Calculated properties

compound, symmetry, system, method, remark, result
HfTi3AlN3, P-3m1, +1.2% uniaxial strain along [0001], PET-OMat-S (machine-learned potential), -, "energy relative to the unstrained cell 1.318 meV/atom; uniaxial stress, positive in tension 2.999 GPa"
Fe2Co3Pt, Cmmm, -1% uniaxial strain along [001], MACE-MPA-0 (machine-learned potential), -, "energy relative to the unstrained cell 0.336 meV/atom; uniaxial stress, positive in tension -0.883 GPa"
beta-Si3N4, P63/m, -1.6% biaxial strain in the (0001) plane, r²SCAN, -, "energy relative to the unstrained cell 9.961 meV/atom; mean in-plane stress, positive in tension -9.733 GPa"
nonacobalt octasulfide, Fm-3m, +0.75% biaxial strain in the (001) plane, MACE-MPA-0 (machine-learned potential), -, "energy relative to the unstrained cell 1.095 meV/atom; mean in-plane stress, positive in tension 1.677 GPa"
Mo4Se4TeS3, Cm, +2% uniaxial strain along [100], PET-OMAD-S+D3(BJ) (machine-learned potential), -, "energy relative to the unstrained cell 1.696 meV/atom; uniaxial stress, positive in tension 1.399 GPa"
Ba2ScTaO6, P4/mmm, +1.5% biaxial strain in the (110) plane, GGA-PBE, -, "energy relative to the unstrained cell 5.209 meV/atom; mean in-plane stress, positive in tension 3.976 GPa"
AgGaOS, Pmm2, -1.2% biaxial strain in the (010) plane, PET-MAD-S 1.6 (machine-learned potential), -, "energy relative to the unstrained cell 2.762 meV/atom; mean in-plane stress, positive in tension -2.075 GPa"
GeSn5N8, F-43m, -1.5% uniaxial strain along [001], GGA-PBEsol, -, "energy relative to the unstrained cell 1.854 meV/atom; uniaxial stress, positive in tension -3.004 GPa"
MoSSe, P-6m2, +6.75% shear strain between [1-100] and [0001], GFN1-xTB (tight binding), doubtful: it relaxed to a cell whose proportions differ from the given one's by over 8%, energy relative to the unstrained cell 1.227 meV/atom; shear stress 0.176 GPa
Al4P2AsSb, Pmm2, -1% uniaxial strain along [010], PBE+D3, -, "energy relative to the unstrained cell 0.807 meV/atom; uniaxial stress, positive in tension -1.116 GPa"
Cu2HgSnSe4, I-4, "+2% biaxial strain in the (001) plane, other dimensions held", GGA-PBE, -, "energy relative to the unstrained cell 6.453 meV/atom; mean in-plane stress, positive in tension 2.027 GPa"
lithium indium oxide, R-3m, -1.5% uniaxial strain along [0001], PET-OMAD-S (machine-learned potential), -, "energy relative to the unstrained cell 0.968 meV/atom; uniaxial stress, positive in tension -1.936 GPa"